## substrate-free HfO2 film with a thickness of 6 cation layers, cut parallel to the (100) plane of the polar Pca21 crystal, polar axis c, 1×2 cell, bare, doped with 1 N for O and 1 F for O per 51 Å² cell, dopants in the middle layers
one-shot HSE06 on r²SCAN+rVV10 orbitals and geometries results
remark: not checked against measurements; the doped film is only metastable
N incorporation energy from HF and NH3 with H2O formed: 1.939 eV per N